TaRuCo2 (I4/mmm)
functional: r²SCAN
a: 3.701 Å
unit cell dimension c: 7.415 Å

rhombohedral beryllium telluride (#166), arsenic at the tellurium position (AsTe), 1 of 26 replaced
functional: rVV10
remark: doubtful
substitution energy: 0.79 eV

alpha-caesium tetraiodocadmate, neutral missing iodine atom (VI) (3-fold site), 28 atoms/cell
functional: DD-r2SCANH
calculated HOMO-LUMO gap: 2.704 eV
net magnetic moment of the simulation cell (spin only): 1 μB
largest on-site spin moment: 0.237 μB

rhombohedral Ca₃Cu₄ (#148), gold at the copper position (AuCu) (site 1 of 3), 1 of 16 replaced
functional: WC
remark: doubtful: it includes the strain energy of another functional's geometry
substitution energy: -1.45 eV

trigonal ordered AlAs₀.₅Sb₀.₅ (112̄0) surface (#156), 6.3 Å slab
functional: HSE12
E_vac − E_CBM: 4.23 eV

rhombohedral Lu₈C₃N (#166)
functional: GGA-PBEsol
volume: 19.4 A^3/atom

Sc2PdCuAl4 (Amm2)
functional: r2SCAN-L
electronic density of states near the Fermi level (within about 0.2 eV): 0.316 states/eV per atom

hexagonal Mg₆ZnAl (#187), mercury at the aluminum position (HgAl), 1 of 6 replaced
functional: LDA
electronic density of states near the Fermi level (within about 0.4 eV): 0.342 states/eV per atom

cubic Ni₈N (#225)
functional: optPBE-vdW
remark: doubtful: it includes the strain energy of another functional's geometry
enthalpy of formation: 0.06 eV/atom

orthorhombic cobaltous chromate (110) surface (#63), 4.5 Å slab
functional: GGA-PBEsol
calculated band gap E_g: 0.00 eV

tetragonal Mn₂GeSe₄ (101) surface (#121), 15.2 Å slab
functional: r²SCAN
remark: not the ground state
E_vac − E_CBM: 4.92 eV

hexagonal YRu₆As₄ (#187), silicon at the arsenic position (SiAs) (9-fold site), 1 of 12 replaced
functional: HSE
electronic density of states near the Fermi level (within about 0.4 eV): 0.358 states/eV per atom

ZrHf2Ta2Co (I-4m2)
functional: r²SCAN
electronic density of states near the Fermi level (within about 0.4 eV): 0.950 states/eV per atom
spin polarization around the Fermi energy: 5.31 %

monoclinic CaPt₄Au₈ (#12), neutral missing gold atom (VAu) (next to 5 Au, 1 Ca and 4 Pt), 26-atom host supercell, chemical potentials taken from the elemental phases
functional: HSE
remark: doubtful: it includes the strain energy of another functional's geometry
formation energy: 0.75 eV

ScPt6In (P4/mmm)
functional: r²SCAN
electronic density of states near the Fermi level (within about 0.4 eV): 0.585 states/eV per atom

orthorhombic Sr₂Bi₃ (#52)
functional: HSEsol
calculated band gap E_g: 0.00 eV